First-principles data

compound & symmetry & case & theory & result & lab value \\
\hline
NbSeCl & P$\bar{3}$m1 & temperature: 300 & Boltzmann equation in r²SCAN+rVV10 & orientation-averaged phonon thermal conductivity at 300 K from r²SCAN Boltzmann transport calculations 28.18 W/m-K; lattice contribution to the thermal conductivity along the least conducting axis at 300 K, calculated by solving the BTE with the r²SCAN functional 1.59 W/m-K; ratio of largest to smallest principal lattice thermal conductivity at 300 K from the phonon Boltzmann equation at the r²SCAN level 26.11; average relative linewidth ⟨Γ/ω⟩ at 300 K from the r2SCAN phonon Boltzmann equation 0.3 %; proportion of κ$_{L}$ due to wave-like phonon tunnelling at 300 K (Boltzmann equation, r2SCAN) 0.0 % & - \\
rutile SnO$_{2}$ & - & temperature: 300 & Boltzmann equation in r²SCAN & orientation-averaged phonon thermal conductivity at 300 K from r²SCAN Boltzmann transport calculations 46.14 W/m-K & thermal conductivity = 0.295 W/(cm K) (ceramic, 314.6 K, 98 wt% SnO2, bulk density 6.62 g/cm3) \\
AlRhO3 & R3m & temperature: 300, grain: 20 & Boltzmann equation in r²SCAN & orientation-averaged phonon thermal conductivity at 300 K from r²SCAN Boltzmann transport calculations 90.39 W/m-K; lattice thermal conductivity κ$_{L}$ at 300 K with 20 nm grains (r2SCAN) 18.0 W/m-K & - \\
Li$_{2}$O$_{2}$ & P$\bar{6}$2m & temperature: 300, grain: 5 & Boltzmann equation in r²SCAN & orientation-averaged phonon thermal conductivity at 300 K from r²SCAN Boltzmann transport calculations 7.94 W/m-K; lattice contribution to the thermal conductivity along the least conducting axis at 300 K, calculated by solving the BTE with the r²SCAN functional 6.74 W/m-K; ratio of largest to smallest principal lattice thermal conductivity at 300 K from the phonon Boltzmann equation at the r²SCAN level 1.53; average relative linewidth ⟨Γ/ω⟩ at 300 K from the r2SCAN phonon Boltzmann equation 5.1 %; proportion of κ$_{L}$ due to wave-like phonon tunnelling at 300 K (Boltzmann equation, r2SCAN) 14 %; orientationally averaged lattice thermal conductivity κ$_{lat}$ for 5 nm grains at 300 K from the Boltzmann transport equation with r2SCAN 3.92 W/m-K & - \\